Calculated properties

Ni occupying Al sites at a symmetric tilt boundary in CsCl-type RuAl (Σ = 5, boundary plane (310), tilt axis [001]) (3.55 solutes per nm² of boundary) was studied in DFT-r2SCAN, where its shortest Ni–Al interatomic distance equals 2.34 Å, its shortest Ni–Ru interatomic distance equals 2.52 Å, its closest Ni-Ni approach equals 2.98 Å, its Bader-analysis charge state of the nickel solute (negative = electrons gained) equals -0.42 e and its segregation-induced normal expansion of the grain boundary, relative to the undecorated boundary equals -0.10 Å.
Within DFT-r2SCAN, Ni substituting for Cu at the (101)[010] symmetric tilt grain boundary in θ-CuAl2 (4.34 solutes per nm² of boundary) (remark: a lower structure of the clean boundary exists) is found to have a shortest Ni–Al interatomic distance of 2.33 Å, a shortest Ni–Cu interatomic distance of 2.41 Å, a Bader-analysis charge state of the nickel solute (negative = electrons gained) of -2.95 e and a segregation-induced normal expansion of the grain boundary, relative to the undecorated boundary of -0.03 Å.